Within r²SCAN, Hf3Cu4Si6 [I4/mmm] is found to have a L* (CIELAB colour) of 79, an a* of 0.00, a b* of 5 and a CIELAB chroma of 5.
Within r²SCAN, MgNi2Ga [Fm-3m] is found to have a L* (CIELAB colour) of 75, an a* of -1, a b* of 19 and a CIELAB chroma of 19.
Within r²SCAN, YAgSi<sub>2</sub> [Cmcm, No. 63] is found to have a L* (CIELAB colour) of 77, an a* of 1, a b* of 2 and a CIELAB chroma of 2.
Within r²SCAN, LiNdSn [P6<sub>3</sub>mc, No. 186] is found to have a L* (CIELAB colour) of 73, an a* of 2, a b* of 8 and a CIELAB chroma of 9.
Ba<sub>2</sub>MgPd<sub>2</sub>Al [Ibam, No. 72] was studied in r²SCAN+rVV10, where its L* (CIELAB colour) equals 81, its a* equals 3, its b* equals 3 and its CIELAB chroma equals 4.
TaNbPd [I4mm, No. 107] was studied in r²SCAN, where its L* (CIELAB colour) equals 82, its a* equals 1, its b* equals 3 and its CIELAB chroma equals 3.
YPt<sub>2</sub>Si [Pnma, No. 62] was studied in r²SCAN, where its L* (CIELAB colour) equals 76, its a* equals -2, its b* equals 3 and its CIELAB chroma equals 4.
LaMg<sub>3</sub>Ag<sub>4</sub> [R-3m, No. 166] was studied in r²SCAN, where its L* (CIELAB colour) equals 84, its a* equals 1, its b* equals 0.00 and its CIELAB chroma equals 1.
Within r²SCAN, YIrAl<sub>4</sub>Ge<sub>2</sub> [R-3m, No. 166] is found to have a L* (CIELAB colour) of 80, an a* of -2, a b* of 6 and a CIELAB chroma of 6.
Within r²SCAN, LaRhPtAl<sub>2</sub> [P4/nmm, No. 129] is found to have a L* (CIELAB colour) of 78, an a* of 0.00, a b* of 3 and a CIELAB chroma of 3.
YbGa<sub>4</sub>Ge<sub>2</sub> [I4cm, No. 108] was studied in r²SCAN, where its L* (CIELAB colour) equals 83, its a* equals 1, its b* equals 0.00 and its CIELAB chroma equals 1.
Mg<sub>3</sub>Pd<sub>3</sub>Ga<sub>8</sub> [Immm, No. 71] was studied in r²SCAN, where its L* (CIELAB colour) equals 84, its a* equals 1, its b* equals 0.00 and its CIELAB chroma equals 1.
Y2RhCu2 [C2/m] was studied in r²SCAN, where its L* (CIELAB colour) equals 78, its a* equals 1, its b* equals 1 and its CIELAB chroma equals 1.
Within r²SCAN, SrPd3Ge2 [Imma] is found to have a L* (CIELAB colour) of 76, an a* of -6, a b* of 6 and a CIELAB chroma of 9.
Within r²SCAN, ordered Mg<sub>0.4</sub>Zn<sub>0.6</sub> [Cmce, No. 64] is found to have a L* (CIELAB colour) of 91, an a* of -1, a b* of 1 and a CIELAB chroma of 1.
Within r²SCAN, PtCu<sub>4</sub>Au<sub>2</sub> [I4/mmm, No. 139] is found to have a L* (CIELAB colour) of 82, an a* of 3, a b* of 2 and a CIELAB chroma of 3.
Within r²SCAN, Sc<sub>2</sub>IrPtAl<sub>4</sub> [Amm2, No. 38] is found to have a L* (CIELAB colour) of 77, an a* of 0.00, a b* of 7 and a CIELAB chroma of 7.
Eu<sub>2</sub>GaO<sub>3</sub>F [P4/nmm, No. 129] was studied in r²SCAN, where its L* (CIELAB colour) equals 47, its a* equals 2, its b* equals 14 and its CIELAB chroma equals 14.
Within r²SCAN, Ba2CaPtO6 [Fm-3m] is found to have a L* (CIELAB colour) of 33, an a* of 22, a b* of 3 and a CIELAB chroma of 23.
Within r²SCAN, Eu<sub>2</sub>O<sub>2</sub>(CN<sub>2</sub>) [P-3m1, No. 164] is found to have a L* (CIELAB colour) of 40, an a* of -3, a b* of -4 and a CIELAB chroma of 4.
Within r²SCAN, La<sub>2</sub>ZnSi [Fm-3m, No. 225] is found to have a L* (CIELAB colour) of 79, an a* of -2, a b* of -6 and a CIELAB chroma of 6.
ordered W<sub>5</sub>Ge<sub>0.5</sub>Si<sub>2.5</sub> [I422, No. 97] was studied in r²SCAN, where its L* (CIELAB colour) equals 78, its a* equals 3, its b* equals 1 and its CIELAB chroma equals 3.
HfRhIr [P63/mmc] was studied in r²SCAN, where its L* (CIELAB colour) equals 75, its a* equals 3, its b* equals -6 and its CIELAB chroma equals 7.
Within r²SCAN, VRuIrPt [Pmmm] is found to have a L* (CIELAB colour) of 87, an a* of -1, a b* of -1 and a CIELAB chroma of 2.